First-principles data

Task: estimate the DFT-r2SCAN result for Ag5Sb3 (space group Cmmm).
Answer: volume 21.1 Å³/atom

Task: estimate the DFT-r2SCAN result for Ba2Pd6ZnB (space group R-3m).
Answer: volume 19.5 Å³/atom

Q: What does DFT-r2SCAN give for HfGe (space group Fm-3m)?
A: The volume is 19.9 Å³/atom.

Q: What does r²SCAN+rVV10 give for Zr2NbS6 (space group C2/m)?
A: The volume is 21.6 Å³/atom.

Task: estimate the DFT-r2SCAN result for Fe2RuZnN (space group P4/mmm).
Answer: volume 11.6 Å³/atom

Q: What does r²SCAN+U give for CaCu3Ni4O12 (space group Im-3)?
A: The volume is 9.2 Å³/atom.

Task: estimate the r²SCAN+U+rVV10 result for Tl2Mn2Br7 (space group P-1).
Answer: volume 30.6 Å³/atom

Task: estimate the DFT-r2SCAN result for LaScNi10 (space group Pmmm).
Answer: volume 13.2 Å³/atom

Task: estimate the DFT-r2SCAN result for Ti2Co2Pt (space group Cmcm).
Answer: volume 13.6 Å³/atom

Q: What does DFT-r2SCAN give for Ba2SrZn2 (space group P4/mbm)?
A: The volume is 38.8 Å³/atom.

Task: estimate the DFT-r2SCAN result for Ba2LaBiO6 (space group I4/m).
Answer: volume 17.0 Å³/atom

Task: estimate the DFT-r2SCAN result for Zr6MnIr5 (space group Cmmm).
Answer: volume 17.8 Å³/atom